Computed values

Within r²SCAN+U shifted to the HSE06 gap, monoclinic MgFeF5 in P2_1/c, No. 14 is found to have a long-wavelength refractive index of 1.48, an optical permittivity ε_opt of 2.20, a refractive index at 589 nm of 1.50, a long-wavelength birefringence of 0.034, an optical birefringence at 589 nm of 0.037 and a Vd of 45.

rhombohedral NiIrF6 in R-3, No. 148 was studied in r²SCAN+U shifted to the HSE06 gap, where its long-wavelength refractive index equals 1.75, its optical permittivity ε_opt equals 3.07, its refractive index at 589 nm equals 1.93, its long-wavelength birefringence equals 0.033, its optical birefringence at 589 nm equals 0.155 and its direct absorption edge (α = 1 μm⁻¹) equals 2.15 eV.

tetragonal KBa2AcF8 in I-4m2, No. 119 was studied in r²SCAN shifted to the HSE06 gap, where its long-wavelength refractive index equals 1.49, its optical permittivity ε_opt equals 2.22, its refractive index at 589 nm equals 1.50, its long-wavelength birefringence equals 0.001, its optical birefringence at 589 nm equals 0.001 and its Vd equals 96.

trigonal NaTlPuCl6 in P-31c, No. 163 was studied in r²SCAN+rVV10 shifted to the HSE06 gap, where its long-wavelength refractive index equals 1.85, its optical permittivity ε_opt equals 3.43, its refractive index at 589 nm equals 1.99, its long-wavelength birefringence equals 0.042, its optical birefringence at 589 nm equals 0.194 and its direct absorption edge (α = 1 μm⁻¹) equals 2.00 eV.